Calculated properties

crystal	symmetry	theory	remark	SnGe₂SiO₈–Zr₂SnSiO₈ mixing energy (P-1 endmembers as reference) [meV per atom]
ZrSnGeSiO8	P-1	r2SCAN	doubtful: the cell and its end members may not have kept one structure	3.616